DFT (PBEsol) gives ZB GaAs an a-axis lattice constant of 5.663 angstrom, a density of 5.289 g cm⁻³, an average nearest-neighbor distance ⟨d_NN⟩ of 2.452 angstrom and a mean bond length at the Ga site for 4-fold coordination of 2.452 angstrom. As measured, it has a = 5.646 Å (zincblende, 298 K) and a density of 5.32 g/cm³ (cubic, 298 K).
r2SCAN meta-GGA predicts that Li (space group Fm-3m) has an electron-phonon resistivity at 300 K of 8.9 uOhm cm. Experiment gives Li (Im-3m) a resistivity of 8.55 μΩ cm (273 K, conductivity).
GFN1-xTB (tight binding) gives zinc-blende AlAs (space group F-43m) (+0.5% uniaxial strain along [001]) an energy difference ΔE with respect to the unstrained lattice of 0.070 meV per atom and an applied uniaxial stress (σ > 0 for tension) of 0.233 GPa.
DFT (PBEsol) gives Be2C (space group Fm-3m) (-1.5% biaxial strain in the (001) plane) (remark: without LO-TO splitting) an ω_max(Γ) of 748 cm^-1.
DFT (PBEsol) gives C15 HfW2 (space group Fd-3m) an a-axis lattice constant of 7.543 angstrom, a density of 16.91 g cm⁻³ and an average nearest-neighbor distance ⟨d_NN⟩ of 2.820 angstrom. Experiment gives it a = 7.594 Å (MgCu2 type) and a density of 16.8 g/cm³ (approximate).
HSE06@PBE gives α-cristobalite SiO2 (space group P41212) a calculated electronic band gap of 7.41 eV. In the lab, SiO2 (phase not stated) shows a band gap of 9.0 eV (indirect).
DFT (PBE) gives V (space group Im-3m) (+0.5% uniaxial strain along [001]) an in-plane ρ_0 × λ (⊥ c) of 3.494 10⁻¹⁶ Ω m², a product of resistivity and electron mean free path along the c direction of 3.543 10⁻¹⁶ Ω m², an energy difference ΔE with respect to the unstrained lattice of 0.123 meV per atom and an applied uniaxial stress (σ > 0 for tension) of 0.711 GPa.
PET-OMat-S (machine-learned potential) gives MoTaN2 (space group P-6m2) a K_0 of 354 GPa.
DFT-LDA gives NbTa (space group Pm-3m) (on the lattice of NbW) a density of states N(E) averaged over approximately E_F ± 0.2 eV of 1.320 states/eV per atom, a mean Fermi velocity ⟨v_F⟩ of 5.890 10⁵ m/s, an unscreened plasma energy averaged over polarisation directions of 10.06 eV and a bulk resistivity × MFP, directional mean of 3.674 10⁻¹⁶ Ω m².
DFT (PBEsol) predicts that B2 ZnCu has a density of states N(E) averaged over approximately E_F ± 0.2 eV of 0.244 states/eV per atom, a mean Fermi velocity ⟨v_F⟩ of 12.89 10⁵ m/s, an unscreened plasma energy averaged over polarisation directions of 9.752 eV and a bulk resistivity × MFP, directional mean of 7.030 10⁻¹⁶ Ω m².
GLLB-SC predicts that LiBr (space group Fm-3m) (at the lattice parameters of LiCl) has a calculated minimum direct energy gap of 9.333 eV. Experimentally, unstrained LiBr (NaCl structure, Fm-3m) has a band gap of 7.6 eV.
B3LYP gives zinc-blende BeSe (space group F-43m) (+1.2% uniaxial strain along [110]) a calculated minimum direct energy gap of 5.971 eV. In the lab, unstrained BeSe (zincblende, F-43m) shows a smallest direct gap of 5.5 eV (direct gap at zone centre).
DFT-LDA predicts that Zn2STe (space group R3m) (-0.5% strain applied along the [0001] axis) has an electron effective mass m* of 0.11 m₀.
r2SCAN meta-GGA gives B1 RbF a calculated electronic band gap of 6.42 eV. When it is measured, the band gap is 10.3 eV (rock salt, mostly low-temperature values).
DFT (PBE) gives Sc2C (space group P-3m1) (at the lattice parameters of Ta2C) (remark: without LO-TO splitting) an ω_max(Γ) of 550 cm^-1.
DFT (PBEsol) predicts that VWSi4 (space group P4/mmm) has an atomic volume of 13.0 Å^3/atom.